At the DFT (r2SCAN) level, neutral antisite Mg on the Ru sublattice in orthorhombic AsMgRu in No. 62 (calculated in a cell of 24 atoms) shows a mean radial shift ⟨Δr⟩ of the defect's first neighbours (negative if inward) of 0.102 Å and a largest host-atom relaxation distance of 0.196 Å. According to DFT (r2SCAN), a neutral Ti vacancy in TiSi3TaC5 in P3m1 (40-atom cell) has a mean radial shift ⟨Δr⟩ of the defect's first neighbours (negative if inward) of 0.074 Å and a largest host-atom relaxation distance of 0.126 Å. At the DFT (r2SCAN) level, a neutral Ga vacancy (site 2 of 3) in Ba2PdAu3Ga4 in P-4m2 (30-atom cell) shows a mean radial shift ⟨Δr⟩ of the defect's first neighbours (negative if inward) of 0.095 Å and a largest host-atom relaxation distance of 0.173 Å. At the DFT (r2SCAN) level, neutral antisite vanadium on the Si sublattice in trigonal O8Si2Sr3V in No. 164 (calculated in a cell of 42 atoms) shows a mean radial shift ⟨Δr⟩ of the defect's first neighbours (negative if inward) of 0.156 Å and a largest host-atom relaxation distance of 0.214 Å. According to DFT (PBEsol), neutral antisite Al on the Fe sublattice in tetragonal Al2B2Fe in No. 127 (calculated in a cell of 40 atoms) has a mean radial shift ⟨Δr⟩ of the defect's first neighbours (negative if inward) of 0.055 Å and a largest host-atom relaxation distance of 0.081 Å. At the DFT (PBEsol) level, a neutral Ni-site vacancy in tetragonal Ni2PdSc in No. 123 (calculated in a cell of 32 atoms) shows a mean radial shift ⟨Δr⟩ of the defect's first neighbours (negative if inward) of 0.000 Å and a largest host-atom relaxation distance of 0.103 Å. At the DFT (r2SCAN) level, a neutral P-site vacancy (site 2 of 3) in trigonal Al5As3InP3 in No. 156 (calculated in a cell of 36 atoms) shows a mean radial shift ⟨Δr⟩ of the defect's first neighbours (negative if inward) of 0.197 Å and a largest host-atom relaxation distance of 0.207 Å. According to DFT (r2SCAN), a neutral Ti vacancy (next to 1 C, 2 N and 3 O) in Ti6CN2O3 in P-1 (36-atom cell) has a mean radial shift ⟨Δr⟩ of the defect's first neighbours (negative if inward) of 0.081 Å and a largest host-atom relaxation distance of 0.144 Å.